Computed values

Q: What does PET-OMat-S (machine-learned potential) give for CoRuPt2Ni4Si8 (space group Cm)?
A: The mean atomic volume is 13 Å^3/atom.

Q: What does PBE give for a neutral As vacancy defect (Vac(As)) in BeK4PAs (space group R3m) (supercell size: 28 atoms)?
A: The average outward displacement of the defect's nearest neighbors is -0.204 angstrom and the max. displacement of host atoms is 0.207 angstrom.